Computed values

Formula & Space group & Theory & Result \\
\hline
monoclinic intermetallic NiAg3Cu4 & P2/m, no. 10 & EAM (force field) & shear modulus (Hill average) 25.32 GPa; Young's modulus (Hill average) 70.82 GPa; Poisson's ratio (Hill average) 0.398; longitudinal speed of sound in a polycrystal 4.008 km/s; transverse speed of sound in a polycrystal 1.647 km/s; elastic Debye temperature 229.4 K \\
tetragonal lithium thallium niobium oxide (Li2TlNbO4) & I-42m, no. 121 & SevenNet-l3i5 (machine-learned potential) & shear modulus (Hill average) 13.95 GPa; Young's modulus (Hill average) 37.86 GPa; elastic constant C11 75.40 GPa; elastic constant C12 43.62 GPa; elastic constant C13 30.11 GPa; elastic constant C33 52.11 GPa \\